DFT results

PBEsol gives Sr2FeNbO6 in Fm-3m (remark: not the ground state) a formation energy per atom of -2.60 eV per atom. PBEsol predicts that monoclinic Na2H2SSe in Pm has a formation energy per atom of -0.64 eV per atom. N12 predicts that rhombohedral AlRhF6 in R-3 (remark: doubtful: it includes the strain energy of another functional's geometry) has a formation energy per atom of -2.58 eV per atom. LDA predicts that tetragonal PbMg4SeTe4 in I4/mmm (remark: doubtful: it includes the strain energy of another functional's geometry) has a formation energy per atom of -0.77 eV per atom. PET-MAD-S 1.6 (machine-learned potential) gives rhombohedral Mg4ZnSe5 in R3m a formation energy per atom of -1.34 eV per atom. GAM predicts that monoclinic CuCdAlTe3 in Cm has a formation energy per atom of -0.11 eV per atom. r²SCAN+SOC gives tetragonal Ru4PdSi5 in P4/mmm a formation energy per atom of -0.53 eV per atom. PBEsol gives rhombohedral GaAlS3 in R32 a formation energy per atom of -0.83 eV per atom. PET-OMAD-S+D3(BJ) (machine-learned potential) gives orthorhombic Y2Se2Te in Immm a formation energy per atom of -1.70 eV per atom. rSCAN predicts that SnHg3Se2Te2 in Fmm2 (remark: doubtful: it includes the strain energy of another functional's geometry) has a formation energy per atom of -0.19 eV per atom. AM05 predicts that tetragonal MnGa2O4 in I-4 (remark: doubtful: it includes the strain energy of another functional's geometry) has a formation energy per atom of -1.56 eV per atom. r2SCAN gives LaPtSb in P3m1 a formation energy per atom of -1.33 eV per atom. PBEsol predicts that trigonal HfTi2Ir9 in P-3m1 has a formation energy per atom of -0.75 eV per atom. HSE06 predicts that rhombohedral Sb4Al4NAs7 in R3m has a formation energy per atom of -0.04 eV per atom. LDA gives orthorhombic CdZn2S3 in Imm2 a formation energy per atom of -0.83 eV per atom. r2SCAN predicts that Ti3VRu4 in Im-3m has a formation energy per atom of -0.70 eV per atom.